PBEsol run on CaLaPdAu, (110)-oriented film, thickness ≈ 10 Å, Ag substituted for the outermost Au finished: computed band gap = 0.0 eV
WC run on Pt2In3, (0001)-oriented film, thickness ≈ 11 Å, Sn substituted for the outermost In finished: computed band gap = 0.0 eV
HSE06 run on triclinic MoPt2Se4STe in No. 1 finished: computed band gap = 0.5 eV
HSE06+D3(BJ) run on monoclinic MgV2O2F8 in No. 12, freestanding sheet, 2-layer finished: computed band gap = 5.5 eV
r2SCAN+rVV10 run on orthorhombic WCo5Pt6(010) surface in No. 65, slab thickness = 17.0 Å finished: computed band gap = 0.0 eV
r2SCAN run on monoclinic Ge5S2SeTe2(010) surface in No. 8, slab thickness = 7.9 Å finished: computed band gap = 0.6 eV
EV93 run on orthorhombic Ag5Sn in No. 65 finished: computed band gap = 0.0 eV
N12-SX run on Cd2OTe in I-42d, (110) surface, 4.1 Å film finished: computed band gap = 2.9 eV
PBEsol run on orthorhombic Cu4In4SeS7 in No. 44 finished: computed band gap = 0.0 eV
HSE06 run on orthorhombic BeZnTe2 in No. 33 finished: computed band gap = 2.7 eV
HSE12s run on tetragonal HZO (HfZrO4) in No. 141, (110) slab, slab thickness = 5.3 Å finished: computed band gap = 3.8 eV
HSE06 run on hexagonal Ti4InGeN2(11-20) surface in No. 187, slab thickness = 6.0 Å finished: computed band gap = 0.0 eV
HSE06 run on monoclinic Pt6Zn2Pb3Sb in No. 6 finished: computed band gap = 0.0 eV
evGW0@PBEsol run on monoclinic Cd2Si2SbPAs2 in No. 5 finished: computed band gap = 1.2 eV
v2-sregTM run on orthorhombic Sr3SSe2(010) surface in No. 71, slab thickness = 12.3 Å finished: computed band gap = 2.4 eV
OFR2 run on orthorhombic Sr2PdO4(010) surface in No. 55, slab thickness = 14.6 Å finished: computed band gap = 0.7 eV
WC run on hexagonal Hf3Pt2NiAl3 in No. 189 finished: computed band gap = 0.0 eV
HSE06 run on monoclinic SnGe2SeTe2(010) surface in No. 8, slab thickness = 8.3 Å finished: computed band gap = 0.7 eV
HSE03 run on rhombohedral VSnO2(11-20) surface in No. 166, slab thickness = 7.6 Å finished: computed band gap = 0.0 eV
HSE12s run on trigonal ZrTaCSn(11-20) surface in No. 164, slab thickness = 8.2 Å finished: computed band gap = 0.0 eV
r2SCAN run on BaCaZnBi2 in Cmc21, (100) surface, 4.8 Å film finished: computed band gap = 1.2 eV
HSE06 run on Ag3TeSe4 in Pmn21 finished: computed band gap = 0.0 eV
LDA run on trigonal cesium hexafluoroplatinate(IV) (Cs2PtF6) in No. 164, (11-20) slab, slab thickness = 9.3 Å finished: computed band gap = 1.8 eV
HSE06 run on tetragonal Y2PtIn in No. 123 finished: computed band gap = 0.0 eV